First-principles data

formula & space group & theory & result \\
\hline
NaYC & I4/mmm, #139 & r2SCAN meta-GGA & net magnetic moment μ 0.00 μ_B/atom \\
Rb3K(TeO3)2 & P-3 & r²SCAN+rVV10 & m*_DOS,e 2.03 mₑ; m*_DOS,h 2.55 mₑ; smallest vertical gap to the next band up among states near the conduction band edge 0.69 eV; electron effective mass in the lightest direction 1.14 mₑ; largest principal value of the conduction-band effective mass tensor 1.92 mₑ; magnitude of the exchange splitting of the conduction band edge 0.00 eV \\